At the r2SCAN level, the VMnRuCo (110) surface [F-43m, no. 216] (8.2 Å film) (remark: doubtful) shows a WF of 4.70 eV.

According to HSE06, the TiRh5Ga4 (101) surface [P4/mmm, no. 123] (11.5 Å film) has a WF of 4.04 eV.

According to optB88-vdW, the (10-10) surface of BaPd2Au [R-3m] (6.7 Å film) has a WF of 3.57 eV.

At the PBEsol level, the ScZrCoSi2 (010) surface [C2/m, no. 12] (7.7 Å film) shows a WF of 4.19 eV.

According to PBEsol, the V5Al4 (110) surface [I4/mmm, no. 139] (12.2 Å film) has a WF of 4.69 eV.

At the vdW-DF2 level, a two-dimensional structure of SbSe2 [P-3m1, no. 164] (3 layers) shows a WF of 6.05 eV.

According to r2SCAN, a substitutional Ti impurity at the vanadium site in a sheet of VSe5 (1 in 6) (remark: doubtful) has a WF of 4.60 eV.

According to r²SCAN+rVV10, the NiAg2Cu4 (100) surface [I4mm, no. 107] (6.9 Å film) (remark: doubtful: the cells may differ in a second way, such as a distortion that only some of them made, so their differences needn't come from the stated change) has a WF of 4.32 eV.

At the PBEsol level, a (110) film of MgSc3Ir2 (about 9 Å thick (on the ordered crystal's own axes)) shows a WF of 3.74 eV.

According to PBEsol, a thin film exposing the (111) face of YbTl3 (about 8 Å thick, with Pb for the outermost Tl) (remark: doubtful) has a WF of 3.82 eV.

At the optB88-vdW level, the (11-20) surface of CoPt3 [R-3m] (4.1 Å film) shows a WF of 5.09 eV.

According to HSEsol, the CoCu2Al8 (001) surface [C2/m, no. 12] (9.9 Å film) has a WF of 4.02 eV.

At the r²SCAN+SOC level, the Bi2Pd (110) surface [Fm-3m, no. 225] (9.5 Å film) shows a WF of 4.15 eV.

At the HSE03 level, a thin film exposing the (001) face of Tm (thulium) (about 8 Å thick, with Zr for the outermost Tm) (remark: doubtful) shows a WF of 3.43 eV.

According to vdW-DF, the AgAl (100) surface [P4/mmm, no. 123] (10.0 Å film) has a WF of 4.06 eV.

According to r²SCAN+D3(BJ), the Ti3MoC4 (010) surface [C2/m, no. 12] (7.6 Å film) has a WF of 3.89 eV.

At the r2SCAN level, the AuAg5 (110) surface [P4/mmm, no. 123] (8.1 Å film) shows a WF of 4.25 eV.

According to LDA, the Ag2ZnIn (100) surface [I4/mmm, no. 139] (4.1 Å film) (remark: doubtful) has a WF of 4.26 eV.

According to HISS, the ZrGaSe (100) surface [P4/nmm, no. 129] (7.3 Å film) has a WF of 4.41 eV.

At the HSE06 level, the La3RhAl3Ge2 (10-10) surface [P-62m, no. 189] (6.2 Å film) shows a WF of 3.03 eV.

At the HSE06 level, the (110) surface of MgPtAs [F-43m] (6.4 Å film) shows a WF of 4.34 eV.

At the PBEsol level, the Y5Au4Al (110) surface [P4/mmm, no. 123] (5.0 Å film) shows a WF of 3.34 eV.

At the r2SCAN level, a substitutional Mg impurity at the Bi site in a sheet of BiSb3S3Te3 (1 in 4) (remark: doubtful: this method may have relaxed the cell to another structure than the given one) shows a WF of 5.54 eV.

According to HSE06, the Sc4Pd2AgIn (10-10) surface [R-3m, no. 166] (4.1 Å film) has a WF of 3.24 eV.

According to LDA, the IrNi5Zn6 (010) surface [Cmmm, no. 65] (18.3 Å film) has a WF of 4.49 eV.

According to mBEEF, the (001) surface of VW [Imma] (17.4 Å film) has a WF of 4.89 eV.

According to r2SCAN, the (010) surface of IrAg2Zn8 [Immm] (10.1 Å film) has a WF of 4.44 eV.

At the r2SCAN level, the TbTi2Ga4 (101) surface [I4/mmm, no. 139] (4.2 Å film) shows a WF of 4.46 eV.

According to HSE06, the LaCo2 (11-20) surface [P6/mmm, no. 191] (3.9 Å film) (remark: doubtful) has a WF of 3.18 eV.

According to HSE06, the LaC8 (10-11) surface [P6/mmm, no. 191] (9.5 Å film) has a WF of 1.74 eV.

According to r2SCAN, the (010) surface of SbAs2Se6 [C2/c] (10.4 Å film) has a WF of 5.48 eV.

According to vdW-DF3-opt2, the PdIn2 (100) surface [Fddd, no. 70] (8.2 Å film) has a WF of 4.31 eV.